Simulation summary

formula, space group, method, energy spacing of the two uppermost valence bands [eV]
RbLaCdS3, Cmcm, r²SCAN+rVV10, 0.00
rhombohedral YAgS2, R-3m, r²SCAN+rVV10, 0.00
FrIn3Cl8, P-3m1, r²SCAN+rVV10, 1.14
C18H12N6, P-1, r²SCAN+rVV10, 0.00
monoclinic NaLiPtO3, P21/m, r²SCAN, 0.00
tetragonal Sm2Be2GeO7, P-421m, r²SCAN, 0.00
C24H20BrNO3, P1, r²SCAN+rVV10, 0.00
rhombohedral RbK2InCl6, R3, r²SCAN+rVV10, 0.00
monoclinic Cs5H4Br, C2/m, r²SCAN+rVV10, 0.09
tetragonal HgBeTe2, I-42d, r²SCAN+rVV10, 0.00
tetragonal FrNaS, P4/nmm, r²SCAN+rVV10, 0.00
triclinic C36H38, P-1, r²SCAN+rVV10, 0.75
orthorhombic AlGeF5, Immm, r²SCAN, 2.03
HgBeSe2, I-42d, r²SCAN, 0.06
C20H22N2O10, P-1, r²SCAN+rVV10, 0.00
cubic LiVCoGa, F-43m, r²SCAN, 1.22